optPBE-vdW gives a (001) slab of Pd4Au [Immm, #71] (13.9 Å film) a calculated E_g of 0.00 eV. N12 predicts that a (11-20) slab of ordered In0.5Al0.5Sb0.5As0.5 [P3m1, #156] (8.6 Å film) has a calculated E_g of 1.16 eV. hybrid DFT (HSE06) gives Ca3MgS4 [Cmmm] a calculated E_g of 3.59 eV. DFT-PBEsol predicts that Mn4CoNiAl2 [P-4m2, #115] (remark: doubtful) has a calculated E_g of 0.00 eV. HSEsol+SOC gives TiMo2S3Se3 [Cm, #8] a calculated E_g of 0.59 eV. HSE06@PBE gives AlGaN2 [P3m1] a calculated E_g of 4.09 eV. HSE06+D3 gives FeNb2S6 [Cm, #8] a calculated E_g of 1.86 eV. HSEsol gives a (110) slab of Fe5Co3PtNi [P4mm, #99] (5.8 Å film) a calculated E_g of 0.00 eV.